At the r²SCAN ΔSCF on r²SCAN+rVV10 geometries level, a surface Zr atom (bonded to 6 O, and to C of the adsorbate; 0.9 Å below the adsorbate-free surface's top heavy atom) beside intact adsorbed AlMe2Cl on clean m-ZrO2(-111) (adsorbate coverage of 0.75 per nm²) (remark: its lab check passed, but had no case like this; less sure for a transition metal in a compound) shows a zirconium 3d5/2 core-electron binding energy shift (ΔCEBE) from the same level in the substrate of 0.15 eV, an initial-state component of the Zr 3d5/2 binding energy shift with respect to the substrate line of 0.12 eV and a final-state (screening) contribution to the Zr 3d5/2 binding energy shift from the substrate line of 0.03 eV.